Computed values

compound; case; theory; remark; reaction enthalpy at 298 K [eV]
reaction 2 MoOF4(g) + 3 H2(g) → Mo(s) + MoO2F2(g) + 6 HF(g); -; ωB97M(2) with measured sublimation enthalpies; the same calculation in ωB97M-V missed its lab check; 0.64
reaction 4/3 AlH3(N(CH3)3)(g) + RuCl4(g) → Ru(s) + 4/3 AlCl3(g) + 4/3 N(CH3)3(g) + 2 H2(g); -; CCSD(T) with measured sublimation enthalpies; -; -6.97
reaction 2 Co(iPr-dad)2(g) + SiCl4(g) → Co2Si(s) + 4 CH3CN(g) + 2 C2H4(g) + 10 C2H2(g) + 4 H2(g) + 4 HCl(g) + 4 NH3(g); iPr-dad: 1,4-diisopropyl-1,4-diazabutadiene; ωB97M(2) with measured sublimation enthalpies and rev-vdW-DF2's formation energy of the solid; the same calculation in ωB97M-V missed its lab check; 28.80
reaction 2 Ru(acac)3(g) + 21/2 [AlH(CH3)2]2(g) → Ru2Al3(s) + 4 AlH2(acac)(g) + 14 Al(CH3)3(g) + 2 Hacac(g) + 11/2 H2(g); Hacac: acetylacetone (enol), acac: acetylacetonate; ωB97M(2) with measured sublimation enthalpies and rev-vdW-DF2's formation energy of the solid; the same calculation in ωB97M-V missed its lab check; -3.43
the reaction Rh(MeCp)(chd)(g) → Rh(s) + cyclo[C(CH2)CHCHCHCH](g) + C6H6(g) + 3/2 H2(g); chd: 1,3-cyclohexadiene; CCSD(T) with measured sublimation enthalpies; -; 1.07
reaction 5 Al(CH3CH(CH2)CH3)3(g) + TiCpCl3(g) → Al3Ti(s) + AlCp(g) + AlCl3(g) + 15 CH3C(CH2)CH3(g) + 15/2 H2(g); -; ωB97M(2) with measured sublimation enthalpies and rev-vdW-DF2's formation energy of the solid; the same calculation in ωB97M-V missed its lab check; 10.63
the reaction MoH2Cp2(g) + 2 SiCl4(g) + 4 H2(g) → MoSi2(s) + 2 CpH(g) + 8 HCl(g); -; ωB97M-V with measured sublimation enthalpies and rev-vdW-DF2's formation energy of the solid; this method missed its lab check; 4.31
reaction 1/2 [Al(CH3)2Cl]2(g) + 1/3 [CuCl]3(g) → Cu(s) + Al(CH3)Cl2(g) + CH3(g); -; ωB97M(2) with measured sublimation enthalpies; the same calculation in ωB97M-V missed its lab check; 1.49
formation of solid iridium from Ir(CH2CHCH2)3(g) and 18 H2O(g) with release of 9 CO2(g) and 51/2 H2(g); -; CCSD(T) with measured sublimation enthalpies; -; 6.60
deposition of WSi2(s) from WCl5(g) and 13/2 SiHCl3(g), releasing 9/2 SiCl4(g) and 13/2 HCl(g); -; ωB97M(2) with measured sublimation enthalpies and rev-vdW-DF2's formation energy of the solid; the same calculation in ωB97M-V missed its lab check; 0.32
reaction 3 Pt(CH2CHCH2)2(g) + SiH2Cl2(g) → Pt3Si(s) + 3 CH3CHCH2(g) + 3/2 C2H4(g) + 3 C2H2(g) + 2 HCl(g); -; CCSD(T) with measured sublimation enthalpies and rev-vdW-DF2's formation energy of the solid; -; 0.78
reaction Ru(C6H6)(chd)(g) + Al(CH3)3(g) → RuAl(s) + chd(g) + 25/21 C6H6(g) + 3/14 H2(g) + 13/7 CH4(g); chd: 1,3-cyclohexadiene; CCSD(T) with measured sublimation enthalpies and rev-vdW-DF2's formation energy of the solid; -; -2.54
reaction 3 IrF6(g) + 19/6 Si3H8(g) → Ir3Si5(s) + 9/2 SiF4(g) + 38/3 H2(g); -; ωB97M-V with measured sublimation enthalpies and rev-vdW-DF2's formation energy of the solid; this method missed its lab check; -53.20
reaction RhH(PF3)4(g) + SiH2Cl2(g) → RhSi(s) + 4 PF3(g) + 1/2 H2(g) + 2 HCl(g); -; ωB97M-V with measured sublimation enthalpies and rev-vdW-DF2's formation energy of the solid; this method missed its lab check; 1.33
reaction of gaseous TiCl4 with 2 Si2H6(g) to give solid TiSi2, 2 SiCl2(g) and 6 H2(g); -; ωB97M(2) with measured sublimation enthalpies and rev-vdW-DF2's formation energy of the solid; the same calculation in ωB97M-V missed its lab check; 1.57
reaction 3/2 Al(CH3CH(CH2)CH3)3(g) + CoCp2(g) → CoAl(s) + 1/2 AlCp(g) + 3/2 CpH(g) + 3/2 CH3CH(CH3)CH3(g) + 3 CH3C(CH2)CH3(g); -; ωB97M(2) with measured sublimation enthalpies and rev-vdW-DF2's formation energy of the solid; the same calculation in ωB97M-V missed its lab check; 1.18
reaction Ir(CH2CHCH2)(CO)3(g) + Al(C2H5)3(g) → IrAl(s) + 5/6 CH3CHCH2(g) + 13/4 C2H4(g) + 3 CO(g) + H2(g); -; ωB97M-V with measured sublimation enthalpies and rev-vdW-DF2's formation energy of the solid; this method missed its lab check; 1.31
reaction Pt(MeCp)(CH3)3(g) + 1/3 Si3H8(g) → PtSi(s) + cyclo[C(CH2)CHCHCHCH](g) + 3/2 C2H4(g) + 10/3 H2(g); -; ωB97M-V with measured sublimation enthalpies and rev-vdW-DF2's formation energy of the solid; this method missed its lab check; -0.71
the reaction 2 Rh(CH2CHCH2)(CO)2(g) + 5 Al(CH3)3(g) → Rh2Al5(s) + 21/2 C2H2(g) + 4 CO(g) + 17 H2(g); -; CCSD(T) with measured sublimation enthalpies and rev-vdW-DF2's formation energy of the solid; -; 22.44
the reaction 2 Ru(CO)5(g) + 3/2 Si2H6(g) → Ru2Si3(s) + 10 CO(g) + 9/2 H2(g); -; CCSD(T) with measured sublimation enthalpies and rev-vdW-DF2's formation energy of the solid; -; -0.44
reaction Ti(N(CH3)2)4(g) + 1/2 [Al(N(CH3)2)3]2(g) + 1/2 H2(g) → TiAl(s) + 4 HN(CH3)2(g) + 3 CH3NCH2(g); -; ωB97M-V with measured sublimation enthalpies and rev-vdW-DF2's formation energy of the solid; this method missed its lab check; 5.51
reaction Co(acac)3(g) + 1/3 Si3H8(g) → CoSi(s) + 9/4 CH3CHCHC(CH3)O(g) + 15/4 CO(g) + 17/6 H2(g); acac: acetylacetonate; ωB97M(2) with measured sublimation enthalpies and rev-vdW-DF2's formation energy of the solid; the same calculation in ωB97M-V missed its lab check; 3.47
the reaction 3 Mo(CO)6(g) + SiH3N(CH3)2(g) → Mo3Si(s) + CH3NCH2(g) + 18 CO(g) + 2 H2(g); -; ωB97M(2) with measured sublimation enthalpies and rev-vdW-DF2's formation energy of the solid; the same calculation in ωB97M-V missed its lab check; 9.12
reaction W((CH3)3CN)2(N(CH3)2)2(g) + H2(g) → W(s) + 2 CH3C(CH2)CH3(g) + 2 CH3NCH2(g) + 2 NH3(g); -; ωB97M(2) with measured sublimation enthalpies; the same calculation in ωB97M-V missed its lab check; 2.78
the reaction TaBr5(g) + 3/2 Si3H8(g) → TaSi2(s) + 5/2 SiBr2(g) + 6 H2(g); -; CCSD(T) with measured sublimation enthalpies and rev-vdW-DF2's formation energy of the solid; -; 1.10
the reaction Co(CO)3(NO)(g) + 2 SiH3N(CH3)2(g) → CoSi2(s) + CH3NCH2(g) + HCN(g) + 4 CO(g) + 6 H2(g) + 1/2 N2(g); -; ωB97M(2) with measured sublimation enthalpies and rev-vdW-DF2's formation energy of the solid; the same calculation in ωB97M-V missed its lab check; 3.84
reaction CoCp(CO)2(g) + 5/2 H2(g) → Co(s) + CH3CHCH2(g) + C2H4(g) + 2 CO(g); -; ωB97M-V with measured sublimation enthalpies; this method missed its lab check; -0.84